Computed values

r²SCAN gives BaSr2In3 (space group P4/mmm) a volume of 35.1 Å³ per atom.
HSE12 gives a Li-for-Zn substitution in Zn4CuIr3 (space group #139) (6.25% Li) a density of states N(E) averaged over approximately E_F ± 0.4 eV of 0.260 states/eV per atom.
HSE06 predicts that the Nb3Ta10(010) surface (space group #2) (16.2 Å film) has a density of states N(E) averaged over approximately E_F ± 0.2 eV of 1.004 states/eV per atom.
HSE06 predicts that Sn2VHfO8 (space group #71) has a magnetic moment of 0.08 μ_B/atom.